Calculated properties

According to rev-vdW-DF2, acac dissociation from adsorbed AlH(acac) on Al-terminated Ni2Al3(10-11) (acac: acetylacetonate) (remark: this method puts whole depositions too far uphill) has a reaction energy (each species adsorbed separately) of 0.18 eV.
According to rev-vdW-DF2//r2SCAN+rVV10, the etch step *RhBr2 + *Br → RhBr3(g) (the Rh is an adatom, and takes Br from the terrace) on Rh(111) with 4.0 Br per nm² on its terrace (0.99 nm² cell) (remark: not checked against measurements; its electronic state is in doubt; r2SCAN+rVV10's magnetism here may be an artefact) has a reaction energy (to the adsorbed products, before desorption) of -0.06 eV.
At the rev-vdW-DF2 level, the reaction Ti(NH2)Cp2* → Ti(NH2)(Cp)* + (Cp)* on N/Ti-terminated TiN(100) (remark: this method puts whole depositions too far uphill) shows a reaction energy (each species adsorbed separately) of -0.02 eV.
At the optB88-vdW//rev-vdW-DF2 level, the reaction AlCl3I* → AlCl3* + I* on Al/Cu-terminated η2-CuAl(001) (axes b < c < a) (remark: this method puts whole depositions too far uphill) shows a reaction energy (each species adsorbed separately) of -0.36 eV.
At the rev-vdW-DF2 level, the transfer of a single chlorine atom from adsorbed Al(N(CH3)2)Cl2 to the aluminum-terminated NiAl(100) surface leaving adsorbed Al(N(CH3)2)Cl (remark: this method puts whole depositions too far uphill) shows a reaction energy (each species adsorbed separately) of -0.15 eV.
According to RPBE//rev-vdW-DF2, the AlH(CH3)2F + RuF4 → Ru(CH3)F4 + AlH(CH3)F reaction with all species adsorbed on Al/Ru-terminated RuAl(110) (remark: this method puts whole depositions too far uphill) has a reaction energy (each species adsorbed separately) of -0.53 eV.
According to r2SCAN+rVV10//rev-vdW-DF2, the reaction AlF* + H* → Al* + HF* on Al-terminated D023-ZrAl3(110) (remark: this method puts whole depositions too far uphill) has a reaction energy (each species adsorbed separately) of 1.76 eV.
According to r2SCAN+rVV10, the reaction O-WF5* + H2O → O-WF4(OH)* + HF (co-reactant's ligand exchange; following O-H* + WF6 → O-WF5* + HF; the grafted W is bonded to one O of the surface) on hydroxylated α-Al2O3(0001) surface bearing 15.3 bridging OH per nm² (A_cell = 1.37 nm²) (remark: not checked against measurements; other bonds change too) has a reaction energy (from the separated reactants to the separated products) of -0.03 eV, a reaction energy (from the separated reactants to the adsorbed products, before desorption) of -0.78 eV and a desorption energy of the gaseous product of 0.75 eV.